| Compound | Space group | Functional | Result | observed |
|---|---|---|---|---|
| Y2HfO5 | Cmcm | r2SCAN, quasi-harmonic to first order | direction-averaged linear expansion coefficient αL(300 K) computed with the r2SCAN functional 4.2 10⁻⁶/K; r2SCAN average linear TEC in the range 300–1000 K 5.3 10⁻⁶/K; mode-averaged Grüneisen parameter at 300 K calculated with the r²SCAN functional 0.90; constant-volume thermal pressure coefficient at 300 K from the r2SCAN functional 1.89 MPa/K | - |
| Hf2Ir5Be2Al | P4/mbm | r2SCAN, quasi-harmonic to first order | direction-averaged linear expansion coefficient αL(300 K) computed with the r2SCAN functional 7.1 10⁻⁶/K; r2SCAN average linear TEC in the range 300–1000 K 7.8 10⁻⁶/K; mode-averaged Grüneisen parameter at 300 K calculated with the r²SCAN functional 1.97; constant-volume thermal pressure coefficient at 300 K from the r2SCAN functional 5.12 MPa/K | - |
| Cu3Ga | P6_3/mmc | r2SCAN, quasi-harmonic to first order | direction-averaged linear expansion coefficient αL(300 K) computed with the r2SCAN functional 16.9 10⁻⁶/K; r2SCAN average linear TEC in the range 300–1000 K 17.6 10⁻⁶/K; mode-averaged Grüneisen parameter at 300 K calculated with the r²SCAN functional 2.26; constant-volume thermal pressure coefficient at 300 K from the r2SCAN functional 7.35 MPa/K | - |
| RhB | P63/mmc | r2SCAN, quasi-harmonic to first order | direction-averaged linear expansion coefficient αL(300 K) computed with the r2SCAN functional 7.9 10⁻⁶/K; r2SCAN average linear TEC in the range 300–1000 K 9.3 10⁻⁶/K; mode-averaged Grüneisen parameter at 300 K calculated with the r²SCAN functional 2.06; constant-volume thermal pressure coefficient at 300 K from the r2SCAN functional 6.75 MPa/K | - |
| YAgO2 | P2_1/c | r2SCAN, quasi-harmonic to first order | direction-averaged linear expansion coefficient αL(300 K) computed with the r2SCAN functional 6.4 10⁻⁶/K; r2SCAN average linear TEC in the range 300–1000 K 7.3 10⁻⁶/K; mode-averaged Grüneisen parameter at 300 K calculated with the r²SCAN functional 0.89; constant-volume thermal pressure coefficient at 300 K from the r2SCAN functional 2.18 MPa/K | - |
| KErO2 | R-3m | r2SCAN, quasi-harmonic to first order | direction-averaged linear expansion coefficient αL(300 K) computed with the r2SCAN functional 12.3 10⁻⁶/K; r2SCAN average linear TEC in the range 300–1000 K 13.4 10⁻⁶/K; mode-averaged Grüneisen parameter at 300 K calculated with the r²SCAN functional 1.47; constant-volume thermal pressure coefficient at 300 K from the r2SCAN functional 3.34 MPa/K | - |
| Li3Ag2F4 | P-3m1 | r2SCAN, quasi-harmonic to first order | direction-averaged linear expansion coefficient αL(300 K) computed with the r2SCAN functional 31.6 10⁻⁶/K; mode-averaged Grüneisen parameter at 300 K calculated with the r²SCAN functional 2.13; constant-volume thermal pressure coefficient at 300 K from the r2SCAN functional 7.43 MPa/K | - |
| Mg2Cu3Zn | P6_3/mmc | r2SCAN, quasi-harmonic to first order | direction-averaged linear expansion coefficient αL(300 K) computed with the r2SCAN functional 16.5 10⁻⁶/K; r2SCAN average linear TEC in the range 300–1000 K 17.4 10⁻⁶/K; mode-averaged Grüneisen parameter at 300 K calculated with the r²SCAN functional 1.73; constant-volume thermal pressure coefficient at 300 K from the r2SCAN functional 4.71 MPa/K | - |
| FeCoB2 | Pmc21 | r2SCAN, quasi-harmonic to first order | direction-averaged linear expansion coefficient αL(300 K) computed with the r2SCAN functional 8.9 10⁻⁶/K; r2SCAN average linear TEC in the range 300–1000 K 11.0 10⁻⁶/K; mode-averaged Grüneisen parameter at 300 K calculated with the r²SCAN functional 1.79; constant-volume thermal pressure coefficient at 300 K from the r2SCAN functional 6.94 MPa/K | - |
| Sr6Mg23Zn | Fm-3m | r2SCAN, quasi-harmonic to first order | direction-averaged linear expansion coefficient αL(300 K) computed with the r2SCAN functional 19.3 10⁻⁶/K; mode-averaged Grüneisen parameter at 300 K calculated with the r²SCAN functional 1.22; constant-volume thermal pressure coefficient at 300 K from the r2SCAN functional 1.74 MPa/K | - |
| Ca3(BO3)2 | R-3c | r2SCAN, quasi-harmonic to first order | direction-averaged linear expansion coefficient αL(300 K) computed with the r2SCAN functional 16.0 10⁻⁶/K; r2SCAN average linear TEC in the range 300–1000 K 17.6 10⁻⁶/K; mode-averaged Grüneisen parameter at 300 K calculated with the r²SCAN functional 1.64; constant-volume thermal pressure coefficient at 300 K from the r2SCAN functional 3.96 MPa/K | - |
| Li4CuGa2 | R-3m | r2SCAN, quasi-harmonic to first order | direction-averaged linear expansion coefficient αL(300 K) computed with the r2SCAN functional 27.8 10⁻⁶/K; mode-averaged Grüneisen parameter at 300 K calculated with the r²SCAN functional 1.41; constant-volume thermal pressure coefficient at 300 K from the r2SCAN functional 3.62 MPa/K | - |
| Hf3Ir4Al | P4/mmm | r2SCAN, quasi-harmonic to first order | direction-averaged linear expansion coefficient αL(300 K) computed with the r2SCAN functional 7.5 10⁻⁶/K; r2SCAN average linear TEC in the range 300–1000 K 7.7 10⁻⁶/K; mode-averaged Grüneisen parameter at 300 K calculated with the r²SCAN functional 2.10; constant-volume thermal pressure coefficient at 300 K from the r2SCAN functional 5.11 MPa/K | - |
| TbBO3 | C2/c | r2SCAN, quasi-harmonic to first order | direction-averaged linear expansion coefficient αL(300 K) computed with the r2SCAN functional 6.6 10⁻⁶/K; r2SCAN average linear TEC in the range 300–1000 K 8.1 10⁻⁶/K; mode-averaged Grüneisen parameter at 300 K calculated with the r²SCAN functional 1.44; constant-volume thermal pressure coefficient at 300 K from the r2SCAN functional 3.42 MPa/K; αa (300 K, r2SCAN) 8.1 10⁻⁶/K; r2SCAN b-axis CTE at 300 K 8.3 10⁻⁶/K | - |
| CaAs2O6 | P-31m | r2SCAN, quasi-harmonic to first order | direction-averaged linear expansion coefficient αL(300 K) computed with the r2SCAN functional 6.0 10⁻⁶/K; r2SCAN average linear TEC in the range 300–1000 K 7.6 10⁻⁶/K; mode-averaged Grüneisen parameter at 300 K calculated with the r²SCAN functional 0.86; constant-volume thermal pressure coefficient at 300 K from the r2SCAN functional 2.13 MPa/K | - |
| Nd2Zn6PbGe2 | Amm2 | r2SCAN, quasi-harmonic to first order | direction-averaged linear expansion coefficient αL(300 K) computed with the r2SCAN functional 20.7 10⁻⁶/K; mode-averaged Grüneisen parameter at 300 K calculated with the r²SCAN functional 2.33; constant-volume thermal pressure coefficient at 300 K from the r2SCAN functional 4.73 MPa/K | - |
| La2Be2SiO7 | P-42_1m | r2SCAN, quasi-harmonic to first order | direction-averaged linear expansion coefficient αL(300 K) computed with the r2SCAN functional 6.9 10⁻⁶/K; r2SCAN average linear TEC in the range 300–1000 K 8.5 10⁻⁶/K; mode-averaged Grüneisen parameter at 300 K calculated with the r²SCAN functional 1.33; constant-volume thermal pressure coefficient at 300 K from the r2SCAN functional 3.17 MPa/K; αa (300 K, r2SCAN) 7.4 10⁻⁶/K; r2SCAN b-axis CTE at 300 K 7.4 10⁻⁶/K | - |
| La2NiIr3 | R-3m | r2SCAN, quasi-harmonic to first order | direction-averaged linear expansion coefficient αL(300 K) computed with the r2SCAN functional 9.6 10⁻⁶/K; r2SCAN average linear TEC in the range 300–1000 K 9.9 10⁻⁶/K; mode-averaged Grüneisen parameter at 300 K calculated with the r²SCAN functional 2.12; constant-volume thermal pressure coefficient at 300 K from the r2SCAN functional 4.73 MPa/K | - |
| CuAl2-type Ta2Ni | I4/mcm | r2SCAN, quasi-harmonic to first order | direction-averaged linear expansion coefficient αL(300 K) computed with the r2SCAN functional 6.2 10⁻⁶/K; r2SCAN average linear TEC in the range 300–1000 K 6.5 10⁻⁶/K; mode-averaged Grüneisen parameter at 300 K calculated with the r²SCAN functional 1.64; constant-volume thermal pressure coefficient at 300 K from the r2SCAN functional 4.26 MPa/K | - |
| TbReCo | Cmcm | r2SCAN, quasi-harmonic to first order | direction-averaged linear expansion coefficient αL(300 K) computed with the r2SCAN functional 7.9 10⁻⁶/K; r2SCAN average linear TEC in the range 300–1000 K 8.1 10⁻⁶/K; mode-averaged Grüneisen parameter at 300 K calculated with the r²SCAN functional 1.34; constant-volume thermal pressure coefficient at 300 K from the r2SCAN functional 3.17 MPa/K | - |
| LaTaO4 | C2/c | r2SCAN, quasi-harmonic to first order | direction-averaged linear expansion coefficient αL(300 K) computed with the r2SCAN functional 9.9 10⁻⁶/K; mode-averaged Grüneisen parameter at 300 K calculated with the r²SCAN functional 1.61; constant-volume thermal pressure coefficient at 300 K from the r2SCAN functional 3.75 MPa/K; αa (300 K, r2SCAN) 0.5 10⁻⁶/K; r2SCAN b-axis CTE at 300 K 16.2 10⁻⁶/K; coefficient of linear thermal expansion parallel to c at 300 K from DFT with the r2SCAN functional 10.4 10⁻⁶/K | LaTaO4 (layered perovskite): linear thermal expansion coefficient = 5.33 10⁻⁶/K (dilatometry) |
| ZnGa2SnAs4 | I-4 | r2SCAN+rVV10, quasi-harmonic to first order | direction-averaged linear expansion coefficient αL(300 K) computed with the r2SCAN functional 6.4 10⁻⁶/K; r2SCAN average linear TEC in the range 300–1000 K 6.8 10⁻⁶/K; mode-averaged Grüneisen parameter at 300 K calculated with the r²SCAN functional 0.81; constant-volume thermal pressure coefficient at 300 K from the r2SCAN functional 1.32 MPa/K | - |
| LiBiSe2 | Fd-3m | r2SCAN+rVV10, quasi-harmonic to first order | direction-averaged linear expansion coefficient αL(300 K) computed with the r2SCAN functional 28.2 10⁻⁶/K; mode-averaged Grüneisen parameter at 300 K calculated with the r²SCAN functional 2.09; constant-volume thermal pressure coefficient at 300 K from the r2SCAN functional 3.49 MPa/K | - |
| Na7Sr8Mg9 | P-3m1 | r2SCAN, quasi-harmonic to first order | direction-averaged linear expansion coefficient αL(300 K) computed with the r2SCAN functional 26.2 10⁻⁶/K; mode-averaged Grüneisen parameter at 300 K calculated with the r²SCAN functional 1.05; constant-volume thermal pressure coefficient at 300 K from the r2SCAN functional 1.15 MPa/K | - |
| Cu3Si | P6_3/mmc | r2SCAN, quasi-harmonic to first order | direction-averaged linear expansion coefficient αL(300 K) computed with the r2SCAN functional 16.8 10⁻⁶/K; r2SCAN average linear TEC in the range 300–1000 K 17.7 10⁻⁶/K; mode-averaged Grüneisen parameter at 300 K calculated with the r²SCAN functional 2.40; constant-volume thermal pressure coefficient at 300 K from the r2SCAN functional 7.98 MPa/K | Cu3Si (phase not stated): linear thermal expansion coefficient = 14.6 10⁻⁶/K |
| ScCo | Pm-3m | r2SCAN, quasi-harmonic to first order | direction-averaged linear expansion coefficient αL(300 K) computed with the r2SCAN functional 11.2 10⁻⁶/K; r2SCAN average linear TEC in the range 300–1000 K 12.0 10⁻⁶/K; mode-averaged Grüneisen parameter at 300 K calculated with the r²SCAN functional 1.32; constant-volume thermal pressure coefficient at 300 K from the r2SCAN functional 3.29 MPa/K | - |